Computed values

formula & system & theory & remark & result \\
\hline
CH₃CH₂OH* dissociation to CH₃CH₂O* and H* on the Ru(0001) surface with 1.9 preadsorbed EtCp ligands per nm² & cell cross-section 1.59 nm^2 & rev-vdW-DF2 & not checked against measurements & reaction energy (each species adsorbed separately) -0.76 eV \\
otherwise H-covered Si(001)-2×1 & reaction SiH3* → SiH* + H2(g) (elimination from an adsorbed fragment; the group's H leaves with one of its own H atoms) at the two atoms of one dimer (Ge-SiH3 and Ge-H), 2.36 nm² cell & ωB97M-V//r2SCAN+rVV10 with a CCSD(T) cluster correction & not checked against measurements; other bonds change too & reaction energy (to the separated products) 2.06 eV; reaction energy (to the adsorbed products, before desorption) 1.99 eV; desorption energy of the gaseous product 0.08 eV \\
clean TiN(100) surface & reaction Ru(C6H6)(chd) → Ru(chd)* + C6H6* (Ru(C6H6)(chd) = (benzene)(1,3-cyclohexadiene)ruthenium) at a full inhibitor layer of bis(dimethylamino)dimethylsilane (bound by SiMe2(NMe2)2 → SiC4H12N* + C2H6N*; 1.1 per nm²), less one molecule per cell,, simulation cell cross-section 1.78 nm² & rev-vdW-DF2//r2SCAN+rVV10 & not checked against measurements & reaction energy (from the separated reactants to the adsorbed products) -1.65 eV \\
Ta(CH₃)₃Cl* dissociation to Ta(CH₃)₂Cl* + CH₃* on Al₃Ta(110)-Al & - & rev-vdW-DF2 & this method puts whole depositions too far uphill & reaction energy (each species adsorbed separately) 0.20 eV \\
clean W(110) & reaction SiH2(NEt2)2 → SiH(NEt2)2* + H* (SiH2(NEt2)2 = bis(diethylamino)silane) at a full inhibitor layer of (dimethylamino)trimethylsilane (bound by SiMe3(NMe2) → SiC5H14N* + ½ H2; 2.0 per nm²), simulation cell cross-section 1.48 nm² & optB88-vdW//r2SCAN+rVV10 & not checked against measurements; the inhibitors move aside, over an unknown barrier & reaction energy (from the separated reactants to the adsorbed products) -1.32 eV \\
bare (001) face of TiSi₂ in the C54 structure (Strukturbericht notation) & reaction HfCl4 → HfCl4* (between the inhibitors) at a full inhibitor layer of bis(dimethylamino)dimethylsilane (bound by SiMe2(NMe2)2 → SiC4H12N* + C2H6N*; 1.3 per nm²), simulation cell cross-section 1.57 nm² & r2SCAN+rVV10 & not checked against measurements; the slab has a lower form & reaction energy (from the separated reactants to the adsorbed products) -2.85 eV \\
clean Mo(110) & reaction MoO2Cl2 → MoO2Cl* + Cl* at a full inhibitor layer of 1-hexyne (bound by BuCCH → C6H9* + ½ H2; 5.9 per nm²), simulation cell cross-section 1.54 nm² & r2SCAN+rVV10 & not checked against measurements; the inhibitors move aside, over an unknown barrier & reaction energy (from the separated reactants to the adsorbed products) -0.23 eV \\
amorphous SiO2 with 4.1 OH per nm² & reaction O-H* + Ru(EtCp)(dmpd) → O-Ru(dmpd)* + EtCpH (Ru(EtCp)(dmpd) = (2,4-dimethylpentadienyl)(ethylcyclopentadienyl)ruthenium), 1.45 nm² cell & optB88-vdW//r2SCAN+rVV10 & not checked against measurements; one patch of a glass that a learned potential made; the slab has a lower form & reaction energy (from the separated reactants to the adsorbed products) -0.75 eV; reaction energy (from the separated reactants to the separated products) 0.97 eV; desorption energy of the gaseous product 1.72 eV \\
amorphous HfO2 with 6.7 OH per nm² & reaction O-H* + AlMe2(OiPr) → O-AlMe2* + iPrOH (AlMe2(OiPr) = isopropoxodimethylaluminium), 1.19 nm² cell & optB88-vdW//r2SCAN+rVV10 & not checked against measurements; one patch of a glass that a learned potential made & reaction energy (from the separated reactants to the adsorbed products) -2.21 eV; reaction energy (from the separated reactants to the separated products) -1.57 eV; desorption energy of the gaseous product 0.64 eV \\
reaction Ni(EtCp)* → Ni* + (EtCp)* on Ni-terminated δ-Ni2Si(100) (axes b < a < c) & - & r2SCAN+rVV10//rev-vdW-DF2 & this method puts whole depositions too far uphill & reaction energy (each species adsorbed separately) 0.53 eV \\
hydrogenated amorphous SiC with 42 atomic percent hydrogen (simulated as Si₄₀C₄₄H₆₀) & reaction Si-C + H2O → Si-OH + H-C of one molecule with one Si-C bond, at one 1.91 Å bond picked for a low product, with the attacked Si bonded to 1 H and 3 C, and the leaving C to 1 H and 3 Si at angles of 101°, 103° and 131° to the bond & r2SCAN+rVV10 & this method missed its lab check on reaction energies; the glass is a bond-switching model & reaction energy (from the free gas and the empty glass, negative if favourable) -1.70 eV \\
loss of one H atom from adsorbed CH₃C(CH)CH₃ to the Ir(111) surface, leaving CH₃C(C)CH₃* and H* & - & r2SCAN+rVV10//rev-vdW-DF2 & not checked against measurements & reaction energy (each species adsorbed separately) -0.75 eV \\
reaction iPr-amd* → CH3CH(CH3)NCCH3* + CH3CH(CH3)N* on Ni/Si-terminated NiSi(111) & iPr-amd: N,N'-diisopropylacetamidinate & optB88-vdW//rev-vdW-DF2 & not checked against measurements & reaction energy (each species adsorbed separately) -0.70 eV \\
transfer of SiI₃ from adsorbed cyclo[C(CH₂CH₃)(SiI₃)CHCHCHCH] to the Si-terminated (111) face of NiSi₂ to leave an adsorbed EtCp ligand & - & rev-vdW-DF2 & not checked against measurements & reaction energy (each species adsorbed separately) -1.16 eV \\
CCHCHCHCCH₂CH₂CO* + O* → CCHCHCHCCHCH₂CO* + OH* on Rh(211) & - & rev-vdW-DF2 & not checked against measurements & reaction energy (each species adsorbed separately) -0.55 eV \\
the reaction AlH(CH3)2Cl* → AlH(CH3)Cl* + CH3* on Al-terminated Al3Ti(110) & - & RPBE//rev-vdW-DF2 & this method puts whole depositions too far uphill & reaction energy (each species adsorbed separately) -0.29 eV \\